Computed values

Calculations on O in an interstitial position ($\mathrm{O_{i}}$) in 4H-silicon carbide (total spin moment of 1 μB in the -1 charge state and 0 μB in the -2 charge state, with a metastable structure in the -1 charge state) with HSE06 + one-dimensional multiphonon theory (remark: one charge is never the lowest (negative U); the carrier changes its orbital on the way; such values missed their lab check badly, and real capture can be far faster) yield a direct multiphonon-emission cross section for conduction-band electron capture at 300 K, q = -1 of 7.2e-21 cm², a direct multiphonon-emission cross section for conduction-band electron capture at 150 K, q = -1 of 6.8e-22 cm², a direct multiphonon-emission cross section for conduction-band electron capture at 450 K, q = -1 of 3.8e-20 cm², a C$_{n}$ (300 K, direct multiphonon capture, defect charge q = -1 before capture) of 1.4e-13 cm³/s and an E$_{a}$ of the electron capture cross section around 300 K, defect initially in charge state -1 of 0.10 eV. Calculations on a Si dopant on a N site ($\mathrm{Si_{N}}$) in GaN (gallium(III) nitride) (total spin moment of 1 μB in the +2 charge state and 2 μB in the +1 charge state, with a metastable structure in the +2 charge state) with DD-r2SCAN + one-dimensional multiphonon theory with HSE06 coupling (remark: one charge is never the lowest (negative U); the same atoms are lower as another defect; the carrier changes its orbital on the way; from an extrapolated curve; other routes probably dominate; such values missed their lab check badly, and real capture can be far faster) yield a direct multiphonon hole capture cross-section at 300 K, charge state +1 of 1.7e-19 cm².